Calculated properties

gas-phase proton-transfer reaction Pt(CH3)F(CO)2 + HF → PtF2(CO)2 + CH4 by ωB97X-D3(BJ) => newly formed Pt–F bond distance in product 1 1.92 angstrom, Mayer bond order of the first product's new platinum–fluorine bond 0.69, q_Hirshfeld(Pt) in product 1 0.44 e, d(H–C) of the new bond in the second product 1.10 angstrom, Mayer bond order of the new H-C bond in the second product 1.00